First-principles data

* copper(II) oxide (P42/mmc, no. 131): OFR2 DOS near EF (about ±0.2 eV) 0.538 states/eV per atom, Fermi velocity averaged over the Fermi surface 3.081 10⁵ m/s
* Heusler MnCo2Ti, constrained to the MnCo2Sn lattice: DFT-PBEsol DOS near EF (about ±0.2 eV) 0.524 states/eV per atom, Fermi velocity averaged over the Fermi surface 2.981 10⁵ m/s, spin polarization near the Fermi level 64.62 %, maximum local spin moment 3.156 Bohr magnetons
* PtRhCu2 (Cmmm, no. 65): optB86b-vdW DOS near EF (about ±0.2 eV) 1.434 states/eV per atom, Fermi velocity averaged over the Fermi surface 2.704 10⁵ m/s
* CsCoS2 (Immm), -3.6% uniaxial strain along [001]: rVV10 DOS near EF (about ±0.2 eV) 0.820 states/eV per atom, spin polarization near the Fermi level -38.00 %, maximum local spin moment 0.611 Bohr magnetons
* MgAlB4 (P6/mmm, no. 191): DFT-PBEsol DOS near EF (about ±0.2 eV) 0.115 states/eV per atom
* LaZrCo2Si2 (P-3m1, no. 164), -3% isotropic strain within the (0001) plane: HSE12s+SOC DOS near EF (about ±0.2 eV) 0.443 states/eV per atom, elastic strain energy 23.70 meV/atom, average in-plane stress (σxx + σyy)/2 (tensile > 0) -7.090 GPa
* vanadium phosphide (I41md, no. 109), constrained to the WP lattice: DFT-HSE06 DOS near EF (about ±0.2 eV) 0.210 states/eV per atom, Fermi velocity averaged over the Fermi surface 2.734 10⁵ m/s
* CaCuBN (P4/nmm, no. 129): DFT-PBEsol DOS near EF (about ±0.2 eV) 0.263 states/eV per atom, modulus of rigidity (Hill average) 71.22 GPa, Hill-averaged Young's modulus 178.9 GPa, elastic constant C11 190.7 GPa, elastic constant C12 94.90 GPa, elastic constant C13 68.93 GPa
* Ga2AlPSb2 (P3m1, no. 156), +1.5% uniaxial deformation along [1-100]: DFT-PBEsol DOS near EF (about ±0.2 eV) 0.046 states/eV per atom, elastic strain energy 1.458 meV/atom, longitudinal stress in uniaxial tension (+) or compression (−) 1.226 GPa
* BaPdCuGa (R3m, no. 160): MS1 DOS near EF (about ±0.2 eV) 0.571 states/eV per atom, Fermi velocity averaged over the Fermi surface 5.312 10⁵ m/s
* Y4InZn (P4/mmm, no. 123): WC DOS near EF (about ±0.2 eV) 1.143 states/eV per atom
* InGeGaTe3 (I4mm, no. 107), +2% isotropic strain within the (100) plane: SCAN+rVV10 (remark: doubtful: the average over energy may be far from the value at the Fermi level itself, and can even change the other way) DOS near EF (about ±0.2 eV) 0.325 states/eV per atom
* V3TiRh2 (P4mm, no. 99): r2SCAN+SOC DOS near EF (about ±0.2 eV) 1.196 states/eV per atom
* MgCdPt2In2 (P-4m2, no. 115), +1% isotropic strain within the (001) plane: rMS-RPBEl DOS near EF (about ±0.2 eV) 0.415 states/eV per atom
* VPtGe (P21/m): rMS-RPBEl DOS near EF (about ±0.2 eV) 0.497 states/eV per atom
* MoCuNi2 (I4/mmm, no. 139): LAK DOS near EF (about ±0.2 eV) 1.198 states/eV per atom, Fermi velocity averaged over the Fermi surface 1.843 10⁵ m/s
* VAlO2 (R-3m): DFT-HSE06 (remark: doubtful: the cells may be in different spin or electronic states, so their differences needn't come from the stated change) DOS near EF (about ±0.2 eV) 0.378 states/eV per atom, Fermi velocity averaged over the Fermi surface 3.846 10⁵ m/s
* RuB2 (Pmmn), +0.5% biaxial strain in the (100) plane: DFT-r2SCAN DOS near EF (about ±0.2 eV) 0.187 states/eV per atom, elastic strain energy 0.923 meV/atom, average in-plane stress (σxx + σyy)/2 (tensile > 0) 3.324 GPa
* W3Rh2Pt (P3m1, no. 156): vdW-DF-C09 DOS near EF (about ±0.2 eV) 0.922 states/eV per atom
* SrPd2Al3 (P6/mmm, no. 191): r2SCAN+rVV10 DOS near EF (about ±0.2 eV) 0.552 states/eV per atom
* BaAuGe (P63/mmc, no. 194): OFR2 DOS near EF (about ±0.2 eV) 0.822 states/eV per atom
* CaLaPtCu (P3m1, no. 156): DFT-PBEsol DOS near EF (about ±0.2 eV) 0.619 states/eV per atom, Fermi velocity averaged over the Fermi surface 3.575 10⁵ m/s, modulus of rigidity (Hill average) 23.02 GPa, Hill-averaged Young's modulus 61.87 GPa, elastic constant C11 92.52 GPa, elastic constant C12 52.75 GPa
* TaNi2As2 (P-3m1), on the lattice of HfNi2As2: DFT-r2SCAN DOS near EF (about ±0.2 eV) 0.467 states/eV per atom, orientationally averaged unscreened plasma frequency 4.156 eV, free-carrier plasma energy in the ab plane 4.139 eV, ωp ∥ c 4.190 eV, ρ0λ averaged over transport directions 13.49 10⁻¹⁶ Ω m², basal-plane ρλ 14.67 10⁻¹⁶ Ω m²
* Sr3ZnN (Pm-3m): DFT-HSE06 DOS near EF (about ±0.2 eV) 0.579 states/eV per atom
* GeSi6C (P3m1, no. 156), constrained to the SnSi6C lattice: AM05 DOS near EF (about ±0.2 eV) 0.085 states/eV per atom
* Er2BiTe (R-3m, no. 166): WC DOS near EF (about ±0.2 eV) 9.107 states/eV per atom, Fermi velocity averaged over the Fermi surface 0.188 10⁵ m/s, spin polarization near the Fermi level -98.71 %, maximum local spin moment 2.429 Bohr magnetons
* Nb3Ru4Cu (I4/mmm, no. 139): optB88-vdW DOS near EF (about ±0.2 eV) 0.403 states/eV per atom
* LaAuMn2 (R3m, no. 160): revTPSS (remark: not the ground state) DOS near EF (about ±0.2 eV) 0.834 states/eV per atom, Fermi velocity averaged over the Fermi surface 2.548 10⁵ m/s, spin polarization near the Fermi level -37.78 %, maximum local spin moment 3.807 Bohr magnetons
* Pd2In3 (P-3m1, no. 164), [11-20] axis strained by +2%, remaining dimensions unchanged: DFT-HSE06 DOS near EF (about ±0.2 eV) 0.236 states/eV per atom, elastic strain energy 3.371 meV/atom, longitudinal stress in uniaxial tension (+) or compression (−) 2.812 GPa
* WCuAl (Imma): DFT (LDA) DOS near EF (about ±0.2 eV) 0.332 states/eV per atom
* HgZrPd (P4/nmm): optB88-vdW DOS near EF (about ±0.2 eV) 0.514 states/eV per atom
* molybdenum(IV) sulfide (P42/mnm, no. 136): DFT (LDA) DOS near EF (about ±0.2 eV) 0.641 states/eV per atom